Crystal  System  Method  Mean Bader charge (added H bonded to 1 As) [e]  Mean H-As bond length (added H bonded to 1 As) [Å]
GaAs(110) slab with 0.7 HBr per nm² adsorbed on its originally bare surface  1.35 nm² surface cell  r2SCAN+rVV10  -0.20  1.509